Computed values

ScCrO4 in Cmcm, vanadium-for-chromium substitution, on 1 of 6 sublattice sites by DFT (r2SCAN) → ΔE_sub -2.75 eV
Ba3SnN in Pm-3m by DFT (PBEsol) → N(E) within ~0.4 eV of E_F 1.107 states/eV per atom
RbSbTe2(11-20) slab in R3m, 8.9 Å thick film by TASK → calculated E_gap 1.89 eV
Fe3Co7 in P-6m2 by DFT (r2SCAN) → N(E) within ~0.4 eV of E_F 0.886 states/eV per atom, spin polarisation near the Fermi level -71.21 %, largest local spin magnetic moment μ_spin 2.851 μB
TiV2 in I4/mmm by PET-MAD-S 1.6 (machine-learned potential) → average volume per atom 14.7 Å³ per atom
Mg2PbSe2Te in Cmc21 by DFT-LDA (remark: doubtful: it includes the strain energy of another functional's geometry) → E_form -0.81 eV/atom
PdAu8Zn6(0001) slab in R-3, 10.6 Å thick film by SevenNet-0 (machine-learned potential) → surface energy γ 0.66 J/m2
Cr4Al13Si4 in I-4m2, arsenic-for-silicon substitution, on 1 of 8 sublattice sites by DFT (PBEsol) → N(E) within ~0.4 eV of E_F 0.393 states/eV per atom, spin polarisation near the Fermi level 1.30 %, net spin magnetisation per cell 2.082 μB, largest local spin magnetic moment μ_spin 0.228 μB
L12 Pu3Ga(311) slab, 8.0 Å thick film by DFT (r2SCAN) (remark: not the ground state) → N(E) within ~0.2 eV of E_F 1.429 states/eV per atom, spin polarisation near the Fermi level 46.25 %, largest local spin magnetic moment μ_spin 5.530 μB
Ba2OsHO6 in Cm by hybrid DFT (HSE06) (remark: not the ground state) → calculated gap between the highest occupied and lowest unoccupied levels 1.426 eV, largest local spin magnetic moment μ_spin 0.449 μB
BaYBSe4 in P2_1/m, iodine-for-selenium substitution (site 1 of 3), on 1 of 16 sublattice sites by DFT (PBEsol) (remark: doubtful) → calculated largest eigenvalue gap in the neighborhood of the Fermi level 0.725 eV
Mg2ZrPt3 in P4/mmm, neutral zirconium on the platinum site (next to 8 Mg and 4 Pt), vs. pure elements, 24 atoms/cell by DFT (r2SCAN) → formation energy E_f 3.00 eV
Zr2BiO2 in I4/mmm by DFT-LDA (remark: doubtful: it includes the strain energy of another functional's geometry) → E_form -2.49 eV/atom
SrLaCuSe3(010) slab in P2_1/m, 6.2 Å thick film by SG4 → E_vac − E_VBM 4.19 eV
Ba2Pt6AlP in R-3m by DFT (r2SCAN) → E_form -0.92 eV/atom
orthorhombic antiperovskite Ba3GeO(001) slab, 14.9 Å thick film by DFT (PBEsol) → E_vac − E_VBM 1.76 eV